Computed values

SnFe3Mo3Ge (No. 6) by DFT-PBEsol → net magnetization 0.81 μB per atom
CoFe5B6 (No. 38), under biaxial strain of +1.2% in the (100) plane by WC → net magnetization 0.60 μB per atom
V2CrCa2O9 (No. 4) by PBE+U → net magnetization 0.14 μB per atom
Pb2MnCa (No. 119), (001) biaxial strain, ε∥ = +2%, ε⊥ = 0 by DFT-PBE → net magnetization 0.00 μB per atom